Calculated properties

| compound | symmetry | theory | result |
|---|---|---|---|
| Pb3Ca2BaS6 | C2/m | r2SCAN+rVV10+SOC | mean atomic volume 26.3 Å^3/atom |
| CuNiPdHf | Pmmm | DFT-LDA | computed E_gap 0.00 eV |
| Al2Te5 | Cmc21 | PET-OMat-S+D3(BJ) (machine-learned potential) | min. optical phonon freq. at Γ (imag. as negative) 19.28 cm⁻¹ |
| CuLiH | P4/mmm | r2SCAN meta-GGA | ρλ figure of merit for basal-plane transport 8.368 10⁻¹⁶ Ω m²; bulk resistivity × MFP, c direction 11.45 10⁻¹⁶ Ω m² |